[r2SCAN+U] TiCrBiO₆ (space group P4₂nm, No. 102): G = 93.9 GPa, Young modulus = 243 GPa, Poisson ratio (ν) = 0.30, ρ = 6.58 g/cc, hydrostatic bulk modulus = 194 GPa, Ranganathan–Ostoja-Starzewski anisotropy index = 1.8
[r2SCAN meta-GGA] RbOH·H₂O (space group Cmc2₁, No. 36): G = 11.2 GPa, Young modulus = 29.2 GPa, Poisson ratio (ν) = 0.31, ρ = 2.91 g/cc, hydrostatic bulk modulus = 24.0 GPa, Ranganathan–Ostoja-Starzewski anisotropy index = 2.2
[r2SCAN meta-GGA] triclinic Cu₄O₉As₂: G = 37.9 GPa, Young modulus = 97.3 GPa, Poisson ratio (ν) = 0.28, ρ = 5.01 g/cc, hydrostatic bulk modulus = 65.6 GPa, Ranganathan–Ostoja-Starzewski anisotropy index = 1.6
[r2SCAN meta-GGA] Al₁₆Ni₃Zr₄ (space group P4/mmm, No. 123): G = 62.5 GPa, Young modulus = 159 GPa, Poisson ratio (ν) = 0.27, ρ = 4.34 g/cc, hydrostatic bulk modulus = 118 GPa, Ranganathan–Ostoja-Starzewski anisotropy index = 0.23